DFT results

| crystal | symmetry | method | volume [Å³/atom] |
|---|---|---|---|
| Au₂PdIn | P4/mmm | PET-MAD-S 1.6 (machine-learned potential) | 17.5 |